DFT results

## amorphous form of InGaZnO₄, Ga atom (neighbours O at 1.84, 1.85, 1.86 and 1.88 Å; nearest metal Zn at 3.12 Å; 4.6 Å from the defect) at an O vacancy (charge +1; the missing O was bonded to 1 In and 3 Zn; nearest metals Zn at 1.9 Å, Zn at 2.0 Å, In at 2.2 Å, Zn at 2.4 Å and Ga at 3.4 Å)
r2SCAN meta-GGA results
remark: a learned potential made the glass; it may ionize in a larger cell; this form is never the stable one in HSE06
integrated s spin density within the atom's PAW sphere: 0.007 electrons
α minus β p-electron population in the atom's PAW sphere: 0.003 electrons
nd↑ − nd↓ in the atom's PAW sphere: 0.000 electrons